Computed values

We ran DFT-r2SCAN on the (101) face of auric oxide (Au2O3) in Fdd2 (O termination above Au, from the bulk band edges) and found that its ionization energy is 6.87 eV. When a Mg(Ga) center in Ag2 Ga1 In1 S4 in I-4 is calculated with r2SCAN with HSE06 band edges, the unpaired electrons (charge 0) is 1 and the unpaired electrons (charge -1) is 0.00. When Ge(Al)–v(Al) in w-aluminum nitride is calculated with PBE0, the transition level above valence band (+2/+1) is 0.63 eV, the transition level above valence band (+1/0) is 1.77 eV, the transition level above valence band (0/-1) is 2.38 eV and the transition level above valence band (-1/-2) is 2.78 eV. When Co1 P3 Si3(100) surface in P21 (half a layer of Si termination above P) is calculated with DFT-r2SCAN, the work function is 5.13 eV. We ran DFT-HSE06 on a Br(Se) center in arsenic selenide (As2Se3) in C2/m (site 4i at 0.47 0 0.71) and found that its transition level above valence band (+1/-1) is 0.87 eV and its transition level below conduction band (+1/-1) is 0.13 eV. We ran r2SCAN with HSE06 band edges on a Cd(Ag) center in silver orthoborate (Ag3BO3) in R-3c (in equilibrium with the phases into which the crystal would decompose) and found that its formation energy with Fermi level at valence band top (charge +1) is 0.23 eV and its formation energy with Fermi level at valence band top (charge -1) is 4.47 eV. We ran r2SCAN with HSE06 band edges on a v(F) center in α-PbO2-type magnesium fluoride and found that its unpaired electrons (charge +1) is 0.00, its unpaired electrons (charge 0) is 1 and its unpaired electrons (charge -1) is 0.00. When an O(i) center in Cu1 In1 O8 W2 in C2/c is calculated with r2SCAN with HSE06 band edges (remark: further charges may be stable), the transition level above valence band (0/-2) is 0.30 eV and the transition level below conduction band (0/-2) is 1.38 eV. When Au1 Co2 Ge4(10-14) surface in R-3m (half a layer of Au termination above Ge) is calculated with DFT-r2SCAN, the tensile surface stress averaged over directions is 0.5 N/m. We ran r2SCAN+rVV10 with HSE06 band edges on Co on Mg's site in Mg2CdSe3 in Cc (site 4a at 0 0.08 0) and found that its transition level above valence band (+1/0) is 0.34 eV, its transition level below conduction band (+1/0) is 2.54 eV, its transition level above valence band (0/-1) is 2.80 eV and its transition level below conduction band (0/-1) is 0.08 eV. We ran DFT-r2SCAN on Cu1 Er3 S7 Si1(11-20) surface in P63 (Er (out of ErS) termination above Er, S (out of ErS) and 2 S) and found that its outer atoms move out from slab middle (Er) is -0.63 Å. When La2 Pd1 Sb2(0001) surface in P63mc (half a layer of La termination above Sb) is calculated with r2SCAN+rVV10, the work function is 1.74 eV. When Bi1 Ga1 O6 Te1(0001) surface in P312 (half a layer of Bi termination above 3 O) is calculated with DFT-r2SCAN, the surface energy is 0.77 J/m2. We ran DFT-r2SCAN on Hf1 In1 Mg1 Rh1(101) surface in P4mm (Rh termination above Hf) and found that its work function is 3.92 eV. We ran DFT-HSE06 on Ba1 S3 Te1(100) surface in Pnma (Te termination above 3 S, from the bulk band edges) and found that its ionization energy is 5.28 eV. We ran DFT-HSE06 on a Sn(Si) center in quartz (silicon dioxide) in P3221 and found that its net spin moment (charge 0) is 0 μB and its net spin moment (charge -1) is 1 μB.